DFT results

## Ga₄SnSb₂Se (space group I4̄2m, #121), (001) facet, terminated by a half layer of Ga, with SnSe beneath, from the bulk band edges
r2SCAN+rVV10 results
ionization energy: 4.50 eV

## Ca₃Sn₂O₇ (space group Cmc2₁, #36), (110) facet, terminated by O (out of CaO), with Ca (out of CaO) and SnO₂ beneath, from the bulk band edges
HSE results
ionization energy: 7.09 eV

## LuCu₂O₄ (space group I4₁/a, #88), (211) facet, Cu-terminated, with O beneath, from the bulk band edges
r²SCAN results
ionization energy: 4.67 eV

## sillimanite-type LiZn(SO₄)F, (101) facet, terminated by a half layer of Li, with F beneath, from the bulk band edges
r²SCAN results
ionization energy: 6.72 eV

## SrCrP₂O₇ (space group P2₁/c, #14), (100) facet, Sr-terminated, with O beneath, from the bulk band edges
r2SCAN+U results
ionization energy: 3.19 eV

## ScIn(PO4)2 (space group I-4m2), (110) surface, ending in 2 O over InP, from the bulk band edges
HSE results
ionization energy: 9.25 eV

## Ba₂CaSnS₄ (space group P2/m, #10), (101̄) facet, S-terminated, with BaSn beneath, from the bulk band edges
r2SCAN+rVV10 results
ionization energy: 4.05 eV

## MnPSe₃ (space group R3̄, #148), (011̄2) facet, P-terminated, with 2 Se beneath, from the bulk band edges
r2SCAN+rVV10 results
ionization energy: 5.78 eV

## Zn₄BeS₅ (space group I4̄m2, #119), (100) facet, Zn₄BeS₅-terminated, with Zn₄BeS₅ beneath, from the bulk band edges
HSE results
ionization energy: 6.76 eV

## Na₂PdO₃ (space group C2/m, #12), (101̄) facet, O-terminated, with Na₂PdO beneath, from the bulk band edges
r²SCAN results
ionization energy: 4.79 eV

## Mg₂VN₃ (space group C2/c, #15), (110) facet, Mg-terminated, with N and Mg beneath, from the bulk band edges
HSE results
ionization energy: 3.71 eV

## VSbO4 (space group I41md), (101) surface, ending in half a plane of O over Sb, from the bulk band edges
HSE results
ionization energy: 5.46 eV

## AgCuAl₂Se₄ (space group I4̄2m, #121), (103) facet, terminated by a half layer of Ag, with Se beneath, from the bulk band edges
HSE results
ionization energy: 5.69 eV

## CuGaSnS₄ (space group I4̄, #82), (100) facet, terminated by a half layer of S, with a half layer of S and CuGaSn beneath, from the bulk band edges
HSE results
ionization energy: 6.68 eV

## Ba₂LaFe₃O₉ (space group P3̄m1, #164), (101̄1) facet, terminated by a half layer of FeO₂, with Ba beneath, from the bulk band edges
HSE results
ionization energy: 5.21 eV

## GdY₁₅O₂₄ (space group C2, #5), (110) facet, YO₂-terminated, with O beneath, from the bulk band edges
HSE results
ionization energy: 5.89 eV

## DySI (space group Pmmn, #59), (013) facet, I-terminated, with Dy, I, S, S and Dy beneath, from the bulk band edges
HSE results
remark: 4f levels left out
ionization energy: 6.98 eV

## Cd(OH)Cl (space group P6₃mc, #186), (101̄0) facet, terminated by a half layer of O₂H₂, with CdCl beneath, from the bulk band edges
HSE results
ionization energy: 8.41 eV

## ivsite (Na₃(HSO₄)(SO₄)), (010) facet, terminated by a half layer of Na, with O beneath, from the bulk band edges
r²SCAN results
ionization energy: 5.30 eV

## Al₂CS (space group I4̄2d, #122), (001) facet, terminated by a half layer of Al, with CS beneath, from the bulk band edges
r²SCAN results
ionization energy: 5.51 eV

## V₂SiO₄ (space group Pnma, #62), (010) facet, terminated by a half layer of V, with O beneath, from the bulk band edges
HSE results
ionization energy: 4.19 eV

## Ba3Sc(CO3)F7 (space group Cmcm), (010) surface, ending in Sc over 4 F and 2 Ba, from the bulk band edges
HSE results
ionization energy: 6.84 eV

## FeAlF₆ (space group R3̄, #148), (101̄4) facet, F-terminated, with F and FeAlF₂ beneath, from the bulk band edges
r2SCAN+U results
ionization energy: 11.99 eV

## LaCrTeO₆ (space group P3̄1c, #163), (0001) facet, terminated by a half layer of La, with 3 O beneath, from the bulk band edges
HSE results
ionization energy: 4.72 eV